Computed values

## chalcopyrite ZnSiAs₂ [I4̄2d]
r2SCAN+rVV10 results
largest coupling of a longitudinal thickness vibration: 0.0 %
largest longitudinal piezoelectric strain coefficient: 0.599 pC/N
largest longitudinal piezoelectric stress coefficient: 0.07 C/m²
largest transverse coefficient e31,f of a clamped film: 0.13 C/m²
largest longitudinal piezoelectric voltage coefficient: 5.4 mV m/N
largest harvesting figure e31,f²/ε: 0.1 GPa

## MgZnO₂ [P3m1]
DFT-r2SCAN results
largest coupling of a longitudinal thickness vibration: 15.9 %
largest longitudinal piezoelectric strain coefficient: 16.4 pC/N
largest longitudinal piezoelectric stress coefficient: 1.51 C/m²
largest transverse coefficient e31,f of a clamped film: 1.47 C/m²
largest longitudinal piezoelectric voltage coefficient: 163.7 mV m/N
largest harvesting figure e31,f²/ε: 27.1 GPa

## Mg₂GaSbN₄ [Pc]
DFT-r2SCAN results
largest coupling of a longitudinal thickness vibration: 6.7 %
largest longitudinal piezoelectric strain coefficient: 7.2 pC/N
largest longitudinal piezoelectric stress coefficient: 1.24 C/m²
largest transverse coefficient e31,f of a clamped film: 1.02 C/m²
largest longitudinal piezoelectric voltage coefficient: 72.6 mV m/N
largest harvesting figure e31,f²/ε: 11.2 GPa

## Zn2SnSe4 [I-42m]
DFT-r2SCAN results
largest coupling of a longitudinal thickness vibration: 0.172 %
largest longitudinal piezoelectric strain coefficient: 1.8 pC/N
largest longitudinal piezoelectric stress coefficient: 0.11 C/m²
largest transverse coefficient e31,f of a clamped film: 0.12 C/m²
largest longitudinal piezoelectric voltage coefficient: 20.2 mV m/N
largest harvesting figure e31,f²/ε: 0.2 GPa

## beta-Li₃PO₄ [Pmn2₁]
DFT-r2SCAN results
largest coupling of a longitudinal thickness vibration: 5.3 %
largest longitudinal piezoelectric strain coefficient: 6.1 pC/N
largest longitudinal piezoelectric stress coefficient: 0.64 C/m²
largest transverse coefficient e31,f of a clamped film: 0.52 C/m²
largest longitudinal piezoelectric voltage coefficient: 107.7 mV m/N
largest harvesting figure e31,f²/ε: 5.1 GPa

## InAlN2 [Pna21]
DFT-r2SCAN results
largest coupling of a longitudinal thickness vibration: 4.3 %
largest longitudinal piezoelectric strain coefficient: 5.37 pC/N
largest longitudinal piezoelectric stress coefficient: 1.20 C/m²
largest transverse coefficient e31,f of a clamped film: 0.99 C/m²
largest longitudinal piezoelectric voltage coefficient: 49.5 mV m/N
largest harvesting figure e31,f²/ε: 9.6 GPa

## LaYO₃ [R3c]
DFT-r2SCAN results
largest coupling of a longitudinal thickness vibration: 5.68 %
largest longitudinal piezoelectric strain coefficient: 9.8 pC/N
largest longitudinal piezoelectric stress coefficient: 1.23 C/m²
largest transverse coefficient e31,f of a clamped film: 0.25 C/m²
largest longitudinal piezoelectric voltage coefficient: 51.0 mV m/N
largest harvesting figure e31,f²/ε: 0.3 GPa

## wurtz-stannite Li₂CdGeO₄
DFT-r2SCAN results
largest coupling of a longitudinal thickness vibration: 9.7 %
largest longitudinal piezoelectric strain coefficient: 11.8 pC/N
largest longitudinal piezoelectric stress coefficient: 1.01 C/m²
largest transverse coefficient e31,f of a clamped film: 1.10 C/m²
largest longitudinal piezoelectric voltage coefficient: 137.0 mV m/N
largest harvesting figure e31,f²/ε: 15.9 GPa